Computed values

DFT (PBEsol) gives SrZrN2 (space group R-3m) an atomic volume of 14 A^3/atom. r2SCAN meta-GGA predicts that VFeSc₂O₆ (space group No. 146) (-0.8% (0001) biaxial strain) (remark: doubtful: the run may have ended in a false, metastable or unconverged electronic or spin state) has an atomic volume of 11 A^3/atom.